Computed values

We ran MS-B86bl on monoclinic AgMgCuSe2 (silver magnesium copper selenide) in P2/c and found that its enthalpy of formation is -0.43 eV/atom. When trigonal InAl5AsSb5 in P3m1 is calculated with r2SCAN, the conduction-band effective mass is 0.11 mₑ.